Simulation summary

When trigonal Si9C7 in P3m1 (under an applied pressure of 8 GPa) is calculated with hybrid DFT (HSE06), the DOS near EF (about ±0.4 eV) is 0.132 states/eV per atom. When tetragonal Hf2ZrCo3 in P4/mmm is calculated with PBEsol+SOC (remark: doubtful), the net magnetization is 0.2 μB per atom. We ran BEEF-vdW on trigonal CoNi2 in P-3m1 and found that its DOS near EF (about ±0.2 eV) is 1.265 states/eV per atom, its mean Fermi velocity ⟨vF⟩ is 2.917 10⁵ m/s, its spin polarization near EF is -75.72 % and its largest single-site spin moment (m_max) is 1.744 μB. When orthorhombic Cd3Hg2Se4Te in Imm2 is calculated with DFT-PBEsol, the arithmetic mean of the Voigt and Reuss shear moduli is 14.58 GPa, the Hill-averaged Young's modulus is 39.77 GPa, the ν_VRH is 0.364, the vL (polycrystal) is 3.204 km s⁻¹, the transverse acoustic velocity vT in polycrystalline form is 1.481 km s⁻¹ and the θD from elastic constants is 160.7 K. We ran DFT (r2SCAN) on IrCuS4 in P2/m and found that its mean atomic volume is 18 Å³/atom. We ran GW (G0W0 from r2SCAN) on trigonal CsLiZrF6 in P312 (ε_biax = -3% in the (0001) plane) and found that its calculated band-gap energy is 10.7 eV. When tetragonal TaAu in P4/mmm is calculated with DFT (r2SCAN), the elastic constant C13 is 169.9 GPa, the elastic constant C33 is 305.8 GPa, the elastic constant C44 is 121.4 GPa, the ν_VRH is 0.332, the vL (polycrystal) is 4.189 km s⁻¹ and the transverse acoustic velocity vT in polycrystalline form is 2.101 km s⁻¹. When cubic CaZrPb2O6 in F-43m is calculated with SCAN, the absorption edge at α = 10 μm⁻¹ is 3.791 eV, the optical reflectivity at a wavelength of 589 nm is 17.35 %, the n(589 nm) is 2.428, the extinction coefficient at 589 nm is 0.000, the n(193 nm) is 2.116 and the extinction coefficient at 193 nm is 1.361. When rhombohedral KMg2BO3F2 in R32 is calculated with SevenNet-l3i5 (machine-learned potential), the ΔEf is -2.8 eV/atom. We ran DFT (r2SCAN) on Mn3AlTe6 in Pm and found that its net magnetization is 1.2 μB per atom. When SnAg2SbBi2 in Cm is calculated with rev-vdW-DF2, the calculated band-gap energy is 0.0 eV. When tetragonal W4Ru3Co in I4/mmm is calculated with SevenNet-0 (machine-learned potential), the mean atomic volume is 15 Å³/atom.